| Compound | Case | Functional | Remark | Result |
|---|---|---|---|---|
| gaseous MoF5(NCO)⁺ | doublet, cation of: pentafluoro(isocyanato)molybdenum | ωB97X-D3(BJ) | - | shortest central atom–ligand distance d(Mo–F) 1.757 angstrom; longest Mo(center)–F(ligand) distance 1.793 angstrom; internuclear separation R(Mo–N) 2.231 angstrom; smallest fluorine–molybdenum–fluorine angle 89 degrees; largest ∠F–Mo–F 169 degrees; smallest ∠(F–Mo–N) 78 degrees |
| gaseous MoF5(OH) | name: pentafluoro(hydroxo)molybdenum | ωB97X-D3(BJ) | - | shortest central atom–ligand distance d(Mo–F) 1.830 angstrom; longest Mo(center)–F(ligand) distance 1.845 angstrom; internuclear separation R(Mo–O) 1.819 angstrom; smallest fluorine–molybdenum–fluorine angle 85 degrees; largest ∠F–Mo–F 179 degrees; smallest ∠(F–Mo–O) 85 degrees |
| gaseous MoF3Cl2⁺ | singlet, cation of: dichlorotrifluoromolybdenum | ωB97X-D3(BJ) | - | shortest central atom–ligand distance d(Mo–F) 1.781 angstrom; longest Mo(center)–F(ligand) distance 1.801 angstrom; distance from the molybdenum centre to a ligand chlorine atom 2.142 angstrom; Cl-Mo-Cl bond angle 113 degrees; smallest ∠(Cl–Mo–F) 93 degrees; widest angle at molybdenum between Mo–Cl and Mo–F bonds 124 degrees |
| gaseous MoF3(NH2) | name: amidotrifluoromolybdenum | ωB97X-D3(BJ) | - | shortest central atom–ligand distance d(Mo–F) 1.863 angstrom; longest Mo(center)–F(ligand) distance 1.878 angstrom; internuclear separation R(Mo–N) 1.903 angstrom; smallest fluorine–molybdenum–fluorine angle 107 degrees; largest ∠F–Mo–F 116 degrees; smallest ∠(F–Mo–N) 91 degrees |
| gaseous MoF5(SH)⁺ | doublet, rearranged, cation of: pentafluoro(sulfanyl)molybdenum | ωB97X-D3(BJ) | - | minimum interatomic separation between Mo and F 1.776 angstrom; internuclear separation R(Mo–S) 2.617 angstrom |
| gaseous MoF5(NHMe)⁺ | doublet, cation of: pentafluoro(methylamido)molybdenum | ωB97X-D3(BJ) | the ion is at best metastable | shortest central atom–ligand distance d(Mo–F) 1.776 angstrom; longest Mo(center)–F(ligand) distance 1.796 angstrom; internuclear separation R(Mo–N) 2.182 angstrom; smallest fluorine–molybdenum–fluorine angle 88 degrees; largest ∠F–Mo–F 163 degrees; smallest ∠(F–Mo–N) 81 degrees |
| gaseous MoF2(OH)⁺ | triplet, cation of: difluoro(hydroxo)molybdenum | ωB97X-D3(BJ) | - | shortest central atom–ligand distance d(Mo–F) 1.793 angstrom; longest Mo(center)–F(ligand) distance 1.800 angstrom; internuclear separation R(Mo–O) 1.759 angstrom; F-Mo-F bond angle 110 degrees; smallest ∠(F–Mo–O) 118 degrees; widest angle at molybdenum between Mo–F and Mo–O bonds 132 degrees |
| gaseous MoF5(NH2)⁺ | doublet, cation of: amidopentafluoromolybdenum | ωB97X-D3(BJ) | - | shortest central atom–ligand distance d(Mo–F) 1.767 angstrom; longest Mo(center)–F(ligand) distance 1.793 angstrom; internuclear separation R(Mo–N) 2.227 angstrom; smallest fluorine–molybdenum–fluorine angle 88 degrees; largest ∠F–Mo–F 162 degrees; smallest ∠(F–Mo–N) 81 degrees |
| gaseous MoF5(OMe) | - | PBE0-D3(BJ) | - | shortest Mo-F bond in the coordination sphere of the central atom 1.836 angstrom; longest Mo-F bond length, centre to ligand 1.853 angstrom; Mo-O bond distance, center to ligand 1.797 angstrom; central Mo atomic charge from intrinsic atomic orbitals 2.25 e; Bader partial charge on the Mo centre 3.22 e |